Simulation summary

Crystal; Symmetry; System; Theory; Result
β-MnO2; P42/mnm, tetragonal; neutral O vacancy defect, supercell of 24 atoms; HSE06 hybrid DFT; "net spin magnetic moment per cell 0.000 μB; largest single-site spin moment (m_max) 3.091 μB"
Ca3Ni7B2; C2/m, monoclinic; substitutional Fe on the Ni site (12-fold site), substitution level 1/21; MACE-MPA-0 (machine-learned potential); substitutional energy 0.8 eV